Computed values

We ran PBEsol on CrCoIr₂ intermetallic (space group No. 123) (remark: doubtful: the cell and its end members may not have kept one structure) and found that its mixing enthalpy with respect to Pm3̄m CrIr₃ and Pm3̄m CrCo₃ is -11.04 meV/atom.